Calculated properties

1. silver mercury indium sulfide (AgHg₂InS₄) (No. 121): r2SCAN meta-GGA lowest optical phonon frequency at Γ (imaginary shown as negative) 25.10 cm-1, mean phonon thermal conductivity κ_ph at a temperature of 300 K 0.577 W/m·K, κ_L along the c axis at 300 K 0.563 W/m·K, average lattice thermal conductivity of the isotopically pure crystal at 300 K 0.578 W/m·K
2. ZrTiTe4Br4 (C2): MACE-MPA-0+D3(BJ) (machine-learned potential) (remark: without LO-TO splitting) highest-frequency Γ mode without LO–TO splitting 223 cm-1
3. RbCuS (Cmcm): r2SCAN meta-GGA relative energy vs. the I4/mmm polymorph -19.59 meV per atom
4. 2H delafossite silver aluminium oxide, (0001) in-plane biaxial strain of +2%: PET-OMAD-S (machine-learned potential) E_strain 9.336 meV per atom, mean biaxial stress (tension positive) 6.528 GPa
5. Ir₂AuZn₃ intermetallic (No. 123): MS0 average volume per atom 13.8 Å³/atom
6. lanthanum platinum oxide (La₄Pt₃O₈) (No. 139): r2SCAN meta-GGA average volume per atom 14.9 Å³/atom
7. BeCd2Hg2Te5 (P1): HSE06 hybrid DFT average volume per atom 32.2 Å³/atom
8. Mg1 S1 Se1 Zn1 (No. 115), (001) in-plane biaxial strain of +1%: r²SCAN+D4 static dielectric constant κ 7.8
9. Al2 Mg2 S3 Te2 (No. 164): MACE-MPA-0+D3(BJ) (machine-learned potential) lowest optical phonon frequency at Γ (imaginary shown as negative) 31.84 cm-1
10. Ag2 Ga2 S1 Se3 (No. 5): HISS calculated electronic band gap 2.10 eV
11. Ag1 Au1 Hf1 Li2 S4 (No. 23): DFT-LDA average volume per atom 20.3 Å³/atom
12. Cl2 F1 Pb1 (No. 139): r2SCAN meta-GGA average electron effective mass 0.28 m_e
13. Y₃HfAl₈ intermetallic (No. 156): r2SCAN meta-GGA electrical resistivity at 300 K 28.3 μΩ cm
14. MgAgGaSe2S (P1): DFT (PBEsol) K_0 57 GPa
15. ZnC₄H₄Se₄ (No. 5): r2SCAN meta-GGA average volume per atom 18.8 Å³/atom
16. LuHBrI (P63mc): DFT-LDA directional harmonic mean hole mass ⟨1/m_h*⟩⁻¹ 0.853 m_e
17. MoSi (Cmcm): HSE12 calculated electronic band gap 0.00 eV
18. cesium potassium calcium antimonide (CsKCa₂Sb₂) (No. 99): optB88-vdW average volume per atom 41.3 Å³/atom
19. Mg2 Se3 Te1 Zn2 (No. 160): HSE06 hybrid DFT calculated electronic band gap 1.79 eV
20. calcium cadmium zinc selenide (Ca₂CdZnSe₄) (No. 160): r2SCAN meta-GGA mean electronic dielectric constant ε_∞ 5.011, directionally averaged long-wavelength refractive index 2.239
21. Al2 B1 Ga3 P6 (No. 25): GFN1-xTB (tight binding) lowest optical phonon frequency at Γ (imaginary shown as negative) 62.10 cm-1
22. Hf3 S2 Se1 Te3 (No. 146), -3% equibiaxial strain in (0001), other strain components zero: DFT-LDA density of states within about 0.2 eV of the Fermi energy 0.297 states/eV per atom
23. Al1 S3 Se1 W1 (No. 38): r2SCAN meta-GGA average volume per atom 19.9 Å³/atom
24. AuLi₄ intermetallic (No. 139): r2SCAN meta-GGA density 4.316 g cm⁻³, mean distance to the closest neighbouring atom 2.698 Å, a-axis length 3.347 Å, c-axis lattice parameter 15.44 Å, average distance from the Li site to the atoms in its nearest-neighbour shell 3.026 Å